crystal, space group, case, method, result
YTe2, "P4/nmm, no. 129", "neutral tellurium vacancy defect (Vac_Te) (5-fold site), cell size N_atoms = 24", DFT-PBEsol, density of states within about 0.4 eV of the Fermi level 0.343 states/eV per atom
In4Al4As5PSb2, P1, -, DFT-r2SCAN, computed band gap 0.57 eV